Computed values

At the PBE+D3(BJ) level, a sheet of skippenite (Bi2Se2Te) (R-3m) (1 layer) shows a formation energy of -0.23 eV atom⁻¹.

At the MACE-MPA-0 (machine-learned potential) level, AsNb3P5Ta3 (Cm) shows an atomic volume of 15.8 Å³ per atom.

According to PBE, a substitutional Ga impurity at the Li site in Ag2Li (P-3m1) (on 1 of 9 sublattice sites) has a N(E) within ~0.4 eV of E_F of 0.274 states/eV per atom.

According to PBEsol, a neutral Au vacancy in ThAu (Cmcm) (under +1.5% of biaxial strain in the (001) plane, 24-atom cell, Au-rich) has an energy of formation of 2.18 eV.

According to PBEsol, CoNiSi3V (R3m) has an a of 3.779 angstrom, a cell parameter along the c axis of 18.76 angstrom, a calculated density of 5.429 g/cm^3, an average nearest-neighbor distance of 2.311 angstrom and a closest atom–atom distance of 2.296 angstrom.

According to PBE, AlCsOS (Imma) has a mean interatomic distance between sulfur and its 2 nearest neighbouring atoms of 2.293 angstrom.

At the PET-OMat-S (machine-learned potential) level, CGeSi10Sn8 (P1) shows a Hill-averaged shear modulus G_H of 33.73 GPa, an E_VRH of 85.38 GPa, a maximum phonon frequency at Γ (simulation cell) of 653.9 cm-1, an enthalpy of mixing ΔH_mix from the Cm end members Si5GeSn4 and Si5CSn4 of 9.912 meV atom⁻¹, an isotropic Poisson ratio (VRH) of 0.266 and a longitudinal wave velocity of the polycrystalline aggregate of 4.882 km/s.

According to r2SCAN, the (11-20) surface of GaAlAs2 (P3m1) (8.0 Å film) has an average nearest-neighbor distance of 2.420 angstrom, a slab thickness between the outermost nuclei of 6.429 angstrom and a closest atom–atom distance of 2.398 angstrom.

At the PW91 level, a substitutional Se impurity at the F site in FH4P (P63mc) (on 1 of 6 sublattice sites) shows a calculated maximum gap around the Fermi energy of 3.802 eV and a calculated HOMO-LUMO energy gap ΔE_HL of 0.000 eV.

At the PET-OMat-S (machine-learned potential) level, a neutral missing Te atom (next to 3 Re) in NbRe3S4Te4 (R3m) (24-atom cell, chemical potentials of the pure elements) shows an energy of formation of 2.82 eV.

At the rev-vdW-DF2 level, CGe3Si4 (P3m1) (remark: doubtful: it includes the strain energy of another functional's geometry) shows a formation energy of 0.29 eV atom⁻¹.

According to PET-MAD-S 1.6 (machine-learned potential), the (0001) surface plane of SnO2 (stannic oxide) (P3121) (8.3 Å thick) has a γ_surf of 0.57 J/m^2.